Computed values

PdCuTe4 [P2/m, #10] was studied in HSE, where its E_form equals -0.20 eV per atom.
HfNi2Si2 [I4/mmm, #139] was studied in LAK, where its mean density of states in a window of roughly ±0.4 eV centred on E_F equals 0.525 states/eV per atom.
NiAs-type TiSe was studied in r²SCAN, where its unit-cell parameter a equals 3.427 Å, its c equals 6.747 Å, its density equals 6.140 g/cm3, its mean NN distance equals 2.600 Å and its mean nearest-neighbour (NN) distance of selenium for a coordination number of 6 equals 2.600 Å. As measured, it has a = 3.572, c = 6.205 Å (NiAs type).
Within GGA-PBEsol, ScGaGeTe [P2/m, #10] ((1,1) superlattice) is found to have a mean density of states in a window of roughly ±0.4 eV centred on E_F of 0.450 states/eV per atom.
Within r²SCAN, HfZrFeNi [Amm2, #38] is found to have a density of 9.965 g/cm3, a mean NN distance of 2.628 Å, a unit-cell parameter a of 4.182 Å, a lattice parameter b of 3.208 Å, a c of 9.545 Å and a mean nearest-neighbour (NN) distance of iron for a coordination number of 9 of 2.667 Å.
Within r²SCAN, LiYbAg2P2 [P-3m1, #164] (remark: doubtful: the average over energy may be far from the value at the Fermi level itself, and can even change the other way) is found to have a mean density of states in a window of roughly ±0.4 eV centred on E_F of 1.797 states/eV per atom.
ordered Sr0.5Ca0.5GeO3 [Pmma, #51] ((2,2) superlattice) was studied in HSE, where its density equals 5.746 g/cm3, its mean NN distance equals 2.029 Å, its unit-cell parameter a equals 5.326 Å, its lattice parameter b equals 3.764 Å, its c equals 10.64 Å and its mean nearest-neighbour (NN) distance of calcium for a coordination number of 12 equals 2.645 Å.
Within GGA-PBEsol, Ba4Cu3Ag3 [P2/m, #10] ((1,1) superlattice) is found to have an E_form of -0.04 eV per atom.
Ge2SnPbC2 [Imm2, #44] ((1,1) superlattice) was studied in DFT-LDA (remark: doubtful: it includes the strain energy of another functional's geometry), where its E_form equals 0.87 eV per atom.
Co3Ni [P4/mmm, #123] was studied in MACE-MPA-0 (machine-learned potential), where its atomic volume equals 10.9 A^3/atom.
ReMoB2 [P2/c, #13] ((2,2) superlattice) was studied in HSE, where its calculated band gap equals 0.00 eV.
Within GW (G0W0@r²SCAN), CuInBr4 [I-4, #82] is found to have a calculated band gap of 2.84 eV.
Within PBEsol+SOC, U2BiSbTe2 [P-4m2, #115] ((1,1) superlattice) is found to have a magnetic moment of 0.71 μB per atom.
Within SCAN, Cr4CoRh [F-43m, #216] ((1,1) superlattice) is found to have a mean density of states in a window of roughly ±0.4 eV centred on E_F of 0.886 states/eV per atom.
ordered PtIn0.5Ga0.5Si [P2_1/m, #11] ((2,2) superlattice) was studied in r²SCAN, where its atomic volume equals 17.7 A^3/atom.
Within r²SCAN, CsKCAs2 [C2/m, #12] ((4,4) superlattice) is found to have an E_form of -0.14 eV per atom.
In3Ga3As2Sb4 [C222, #21] ((1,1) superlattice) was studied in GGA-PBEsol, where its atomic volume equals 23.3 A^3/atom.
Within PET-MAD-S 1.6 (machine-learned potential), PdPtIn3Ga [Pma2, #28] ((2,2) superlattice) is found to have a bulk modulus of 90 GPa.
LaDyCo4B2C2 [Amm2, #38] ((1,1) superlattice) was studied in HSE (remark: not the ground state), where its magnetic moment equals 0.52 μB per atom.
Within PET-OMat-S (machine-learned potential), FeMoCoPt [P4/nmm] (1 + 1 superlattice) is found to have a bulk modulus of 190 GPa.
SnAu [P6/mmm] (2 + 2 superlattice) was studied in r²SCAN-L, where its mean density of states in a window of roughly ±0.4 eV centred on E_F equals 0.495 states/eV per atom.
Within PET-OMat-S (machine-learned potential), ordered Co2FeAl0.5Ga0.5 [P4/mmm, #123] ((1,1) superlattice) is found to have an atomic volume of 11.6 A^3/atom.
Within GGA-PBEsol, TaNb2Ge2 [P4/mbm, #127] is found to have a mean density of states in a window of roughly ±0.4 eV centred on E_F of 0.553 states/eV per atom.
NiIrGe2 [Pmc2_1, #26] ((1,1) superlattice) was studied in optB86b-vdW, where its reflectivity at 589 nm equals 50.69 %, its index of refraction at 589 nm equals 3.577, its extinction coefficient κ (λ = 589 nm) equals 2.841, its index of refraction at 193 nm equals 1.589 and its extinction coefficient κ (λ = 193 nm) equals 2.569.
Within PBEsol+DMFT, ordered Co3Al0.5Ga0.5 [P4/nmm, #129] ((2,2) superlattice) is found to have a max. long-lived d moment (PM state) of 0.887 μB, a largest instantaneous d-shell moment m_inst of 1.616 μB and a ratio of the quasiparticle effective mass to the band mass of 2.097.
Within r²SCAN, InSeS [C2/m] is found to have an atomic volume of 23.7 A^3/atom.
Within mBEEF, VMoNi4 [Pmmn] (2 + 2 superlattice) is found to have an E_form of -0.16 eV per atom.
Within DFT-LDA, CrHfCN [Pmma, #51] ((2,2) superlattice) (remark: doubtful) is found to have an atomic volume of 10.0 A^3/atom.
Ta2Co [I4/mcm, #140] was studied in GGA-PBEsol, where its E_form equals -0.27 eV per atom.
Within PET-OMAD-S+D3(BJ) (machine-learned potential), CsKBa2Sb2 [P-3m1] (1 + 1 superlattice) is found to have a G_VRH of 19.53 GPa, a VRH-averaged elastic modulus E of 47.28 GPa, a max. Γ phonon freq. (computed cell) of 123.1 cm-1, a ν_VRH of 0.210, a polycrystalline longitudinal sound velocity of 3.188 km/s and a polycrystalline transverse sound velocity of 1.930 km/s.
Pd2AgAl [P4/mmm, #123] was studied in RPA@r²SCAN, where its E_form equals -0.64 eV per atom.
Within GGA-PBEsol, Li2LaYCu4P4 [P-3m1] (1 + 1 superlattice) is found to have an E_form of -0.86 eV per atom.